Computed values

VHf2NbO8 (I-4, no. 82) by LAK -> net moment 0.17 μB/atom
MgMnS2 (Cm, no. 8) by WC (remark: not the ground state) -> net moment 1.25 μB/atom
B-phase vanadium dioxide by r²SCAN -> net moment 0.33 μB/atom
(110)-oriented Al2MnCu surface (P4/mmm, no. 123), d_slab = 7.9 Å by PBEsol -> net moment 0.62 μB/atom
CrTiZrN3 (Imm2), (010) surface, 8.8 Å film by PBE -> net moment 0.39 μB/atom
(0001)-oriented ilmenite nickel titanate surface, d_slab = 9.2 Å by PBE -> net moment 0.40 μB/atom
Ti2Co3Al3 (R3m, no. 160) by r²SCAN -> net moment 0.64 μB/atom
(11-20)-oriented CeNiAs surface (P6_3/mmc, no. 194), d_slab = 8.1 Å by PBEsol -> net moment 0.27 μB/atom
(11-20)-oriented SrMn2P2 surface (P-3m1, no. 164), d_slab = 7.5 Å by LDA -> net moment 0.80 μB/atom
FeNiTlS2 (I-4m2) by SCAN (remark: not the ground state) -> net moment 0.63 μB/atom
(11-20)-oriented CrMnTe2 surface (R3m, no. 160), d_slab = 6.6 Å by PBE -> net moment 2.08 μB/atom
MnFe2Si (Fm-3m), (110) surface, 5.8 Å film by LDA -> net moment 0.52 μB/atom
AgRh (P4/mmm, no. 123) by LAK -> net moment 0.59 μB/atom
CrS2 (I-42d) by LDA -> net moment 0.67 μB/atom
cobalt, (0001) surface slab, roughly 14 Å in thickness, outermost Co sites occupied by Rh by WC -> net moment 1.31 μB/atom
TiVTe4 (P2/m, no. 10) by r²SCAN+D3(BJ) -> net moment 0.26 μB/atom